{"formula": "CoS2O6F2", "sg": "P-3", "xc": "r2SCAN+U+rVV10", "me* (DOS) [m_e]": 9.3, "300 K effective density of conduction-band states NC [cm^-3]": 7.2e+20, "E(next same-spin CB) − E(lowest CB) [eV]": 0.97, "energy of the opposite-spin conduction band minimum above the CBM [eV]": 1.80, "hole effective mass mh* [m_e]": 6.3, "mh* (DOS) [m_e]": 10}